First-principles data

compound, space group, case, method, result
lithium thallium hafnium selenide Li2Tl2HfSe4, No. 134, -, r2SCAN+rVV10, ρ_calc 6.25 g/cm³; decomposition energy ΔE_d (compound minus competing phases) 115 meV per atom; E_coh per atom 3.88 eV atom⁻¹
LiAsF6·H2O, Imma, -, r2SCAN+rVV10, ρ_calc 3.09 g/cm³; decomposition energy ΔE_d (compound minus competing phases) -2 meV per atom; E_coh per atom 3.80 eV atom⁻¹
N1 O3 W1 Y1, No. 7, -, r2SCAN+rVV10, ρ_calc 7.56 g/cm³; E_coh per atom 6.94 eV atom⁻¹
Li2CdO2, P-3m1, -, r2SCAN+rVV10, ρ_calc 5.26 g/cm³; E_coh per atom 3.78 eV atom⁻¹
Ba3Pb4Te5Se2, R3m, -, r2SCAN+rVV10, ρ_calc 6.71 g/cm³; decomposition energy ΔE_d (compound minus competing phases) 28 meV per atom; E_coh per atom 3.88 eV atom⁻¹
Sc2PdPt2, Ama2, -, r2SCAN, ρ_calc 11.43 g/cm³; E_coh per atom 5.83 eV atom⁻¹; total DOS at the Fermi energy 0.474 per eV per atom
copper magnesium nickel oxide Cu2Mg3Ni2O8, No. 12, -, r2SCAN, ρ_calc 5.06 g/cm³; decomposition energy ΔE_d (compound minus competing phases) 64 meV per atom; E_coh per atom 4.70 eV atom⁻¹
ZrTiC2, P63/mmc, -, r2SCAN, ρ_calc 5.84 g/cm³; E_coh per atom 7.24 eV atom⁻¹; total DOS at the Fermi energy 0.113 per eV per atom
Cu1 I3 Te2 W3, No. 2, nonmagnetic calculation, r2SCAN+rVV10, ρ_calc 8.39 g/cm³; E_coh per atom 4.35 eV atom⁻¹
Br10 Cs4 I2 Sn3, No. 8, -, r2SCAN+rVV10, ρ_calc 4.43 g/cm³; decomposition energy ΔE_d (compound minus competing phases) 22 meV per atom; E_coh per atom 2.98 eV atom⁻¹
RhCd, Pm-3m, -, r2SCAN, ρ_calc 10.99 g/cm³; decomposition energy ΔE_d (compound minus competing phases) 36 meV per atom; E_coh per atom 3.37 eV atom⁻¹; total DOS at the Fermi energy 0.59 per eV per atom
strontium europium selenide SrEuSe2, No. 164, -, r2SCAN, ρ_calc 5.42 g/cm³; decomposition energy ΔE_d (compound minus competing phases) 108 meV per atom; E_coh per atom 4.50 eV atom⁻¹